First-principles data

1. Pu2SnCl8 in C2/m: r2SCAN+rVV10 modulus of the Pu atomic spin moment with SO coupling 4.54 μ_B